Simulation summary

monoclinic Pt2Co2GeSi3 (space group #6) was studied in MACE-MPA-0 (machine-learned potential), where its lowest optical phonon at the zone centre (negative if imaginary) equals 71.44 cm⁻¹. Within DFT-PBEsol, orthorhombic W3MoSe4Te4 (space group #25) (-1% uniaxial strain along [001]) is found to have a calculated band gap of 0.68 eV. tetragonal Sr2ScTaO6 (space group #123) was studied in SevenNet-0 (machine-learned potential), where its lowest optical phonon at the zone centre (negative if imaginary) equals -69.38 cm⁻¹. Within DFT-PBE, orthorhombic CaCO3 (space group #40) (+1% biaxial strain in the (001) plane) is found to have a longest distance from Ca to its first shell of neighbours of 2.456 Å and a strain normal to the (001) plane of -1.115 %. Cs2PbSe3 (space group C2/m) was studied in DFT (LDA), where its calculated smallest direct gap equals 0.997 eV. Within DFT-PBEsol, ZnSiN2 (space group R3m) (-0.8% biaxial strain in the (0001) plane) (remark: without LO-TO splitting) is found to have a top optical phonon of 1009 cm⁻¹. rhombohedral Cd3Hg2S3Se2 (space group #160) (-1.5% biaxial strain in the (0001) plane, other dimensions held) was studied in DFT (r2SCAN), where its calculated smallest direct gap equals 0.228 eV. Within DFT-PBEsol, anti-K2NiF4-type Sr4Sb2O (remark: without LO-TO splitting) is found to have a top optical phonon of 302 cm⁻¹. Within DFT (r2SCAN), monoclinic TiIrO4 (space group #14) is found to have a density of states within about 0.4 eV of the Fermi level of 0.364 states/eV per atom. Ru4Ir (space group P-3m1) (-0.5% uniaxial strain along [0001]) was studied in DFT-PBE, where its mean transverse strain equals 0.114 %. Within DFT-PBE, rhombohedral HfTiBN (space group #160) (+0.5% biaxial strain in the (0001) plane) is found to have a volume of 11.8 Å³ per atom. Within DFT-PBEsol, cubic Nb3AlN4 (space group #221) is found to have a calculated band gap of 0.00 eV. tetragonal Ba2FeNbO6 (space group #123) (-3% biaxial strain in the (110) plane) was studied in DFT-PBEsol (remark: not the ground state), where its lattice constant a equals 3.972 Å, its lattice constant c equals 8.013 Å, its density equals 6.829 g/cm³, its mean distance to the nearest neighbour equals 2.120 Å, its shortest distance from O to its first shell of neighbours equals 1.949 Å and its longest distance from O to its first shell of neighbours equals 2.058 Å. Within PET-MAD-S 1.6 (machine-learned potential), monoclinic Mg2CdZnO4 (space group #6) is found to have a volume of 12.8 Å³ per atom. Cd2ZnSTe2 (space group Imm2) (+1% biaxial strain in the (001) plane) was studied in DFT (LDA), where its lattice constant a equals 4.276 Å, its lattice constant b equals 4.337 Å, its lattice constant c equals 17.82 Å, its density equals 5.804 g/cm³, its mean distance to the nearest neighbour equals 2.566 Å and its shortest distance from Cd to its first shell of neighbours equals 2.535 Å. Within DFT-PBE, MgCd2ZnSe4 (space group I-4) (+1.2% biaxial strain in the (001) plane) is found to have a lattice constant a of 6.104 Å, a lattice constant c of 11.85 Å, a density of 4.742 g/cm³, a mean distance to the nearest neighbour of 2.560 Å, a shortest distance from Mg to its first shell of neighbours of 2.597 Å and a longest distance from Mg to its first shell of neighbours of 2.597 Å.